Formula  Space group  Case  Method  Remark  Result
MgW2N4  R-3m  -  AFQMC on the volume (with the RPA's size correction and r2SCAN's curve)  -  AFQMC atomic volume 9.54 Å³ per atom; bulk modulus K calculated with AFQMC 308 GPa
LaYCo4B4  P4/mmm  -  DFT (r2SCAN)  -  bulk modulus B 147 GPa
orthorhombic Ni2HfO5  Pnnm  -  r2SCAN+U  -  ρ 8.19 g/cc; formation energy with respect to competing phases 175 meV/atom
orthorhombic VAsO3  Pnma  -  r2SCAN+U  -  bulk modulus B 156 GPa
tetragonal Co2PtSn  I-4m2  -  DFT (r2SCAN)  the magnetic order is undecided  magnetization M 0.0 μB/atom
(100)-oriented monoclinic SnTeSe surface  P21/m  -  r2SCAN+rVV10  perhaps lowered by a distortion  surface formation energy 0.3 J/m2
monoclinic Co4As11Te  Cm  -  DFT (r2SCAN)  the crystal is unstable  exothermicity of reaction with solid S 2.39 eV per S atom
Cu3AsP  R-3m  -  r2SCAN+rVV10  -  average volume per atom 15 Å³ per atom
tetragonal holmium oxybromide (HoOBr)  P4/nmm  start: r²SCAN  G₀W₀@r2SCAN  4f levels left out  smallest direct energy gap from single-shot GW with r²SCAN orbitals and eigenvalues 6.73 eV; lowest direct bandgap relative to the fundamental bandgap (one-shot GW from r2SCAN) 0.00 eV
(011)-oriented orthorhombic MgHfTa2N4 surface  Pmma  -  DFT (r2SCAN)  -  surface formation energy 2.4 J/m2
triclinic Ca4HfSi4O14·5H2O  P1  -  r2SCAN+rVV10  -  theoretical VBM–CBM gap 5.0 eV
trigonal PtIn2Se5  P-3m1  -  r2SCAN+rVV10  -  formation enthalpy -0.6 eV per atom
Sc2Zr4O8Se2S  P3m1  -  hybrid DFT (HSE06)  -  theoretical VBM–CBM gap 1.8 eV
HfTiCrMn3  P63mc  -  DFT (r2SCAN)  -  G 82 GPa; Young's modulus (Y) 178 GPa
tetragonal Ag2Cu2FeGa3Se8  P-4m2  -  hybrid DFT (HSE06)  -  theoretical VBM–CBM gap 1.1 eV
trigonal Ca2CuSe3  P3m1  -  DFT (r2SCAN)  -  average volume per atom 24 Å³ per atom